Simulation summary

Crystal	Space group	Method	Remark	Alloy formation enthalpy from the Pm-3m parent compounds SrNbO3 and SrTiO3 [meV/atom]
Sr2TiNbO6	Fm-3m, no. 225	r²SCAN	doubtful: it includes the strain energy of another functional's geometry	-24.38